Simulation summary

tetragonal Ga2Al2Co3Mn in P4/mmm, (4+4) SL | PBEsol+DMFT | largest lasting moment of a d shell in the paramagnet: 2.155 μB | largest instantaneous moment of a d shell: 2.710 μB
tetragonal GaWNb in I4mm | PBEsol+DMFT | largest lasting moment of a d shell in the paramagnet: 0.076 μB | largest instantaneous moment of a d shell: 1.704 μB | mass enhancement of the quasiparticles: 1.045
orthorhombic FeVMnSi in Pmm2, (2+2) SL | PBEsol+DMFT | largest lasting moment of a d shell in the paramagnet: 2.000 μB | largest instantaneous moment of a d shell: 2.589 μB
trigonal Ti3Zr3CN2 in P31m, (1+1) SL | PBEsol+DMFT | largest lasting moment of a d shell in the paramagnet: 0.156 μB | largest instantaneous moment of a d shell: 1.543 μB | mass enhancement of the quasiparticles: 1.100
tetragonal cobalt distannide (CoSn2) in I4/mcm | PBEsol+DMFT | largest lasting moment of a d shell in the paramagnet: 0.165 μB | largest instantaneous moment of a d shell: 1.393 μB | mass enhancement of the quasiparticles: 1.356
rhombohedral Ru3Ti2Sb2 in R3m | PBEsol+DMFT | largest lasting moment of a d shell in the paramagnet: 0.025 μB | largest instantaneous moment of a d shell: 1.563 μB
1T-VSeS, (1+1) SL | PBEsol+DMFT | largest lasting moment of a d shell in the paramagnet: 0.485 μB | largest instantaneous moment of a d shell: 1.877 μB | mass enhancement of the quasiparticles: 1.459
trigonal ZnMnSr2O2S2 in P3m1 | PBEsol+DMFT | largest lasting moment of a d shell in the paramagnet: 4.779 μB | largest instantaneous moment of a d shell: 4.802 μB
tetragonal RhIrFe2Ti4 in P4/nmm, (2+2) SL | PBEsol+DMFT | largest lasting moment of a d shell in the paramagnet: 0.840 μB | largest instantaneous moment of a d shell: 1.853 μB | mass enhancement of the quasiparticles: 1.696
tetragonal FeMo2Mn2 in P4/n, (2+2) SL | PBEsol+DMFT | largest lasting moment of a d shell in the paramagnet: 1.564 μB | largest instantaneous moment of a d shell: 2.478 μB | mass enhancement of the quasiparticles: 3.230
Ti6CN2 in P-31m | PBEsol+DMFT | largest lasting moment of a d shell in the paramagnet: 0.152 μB | largest instantaneous moment of a d shell: 1.554 μB | mass enhancement of the quasiparticles: 1.178
BaNiS3 in P63/mmc | PBEsol+DMFT | largest lasting moment of a d shell in the paramagnet: 0.027 μB | largest instantaneous moment of a d shell: 1.103 μB